First-principles data

crystal  system  method  remark  ¹⁷O quadrupolar coupling constant C_Q [MHz]
amorphous InGaZnO4  O atom (bonded to 2 In, 1 Ga and 1 Zn at 1.89 to 2.25 Å), quenched structure 4, no defects  LAK on r²SCAN geometries  such values missed their lab check; a learned potential made the glass  2.43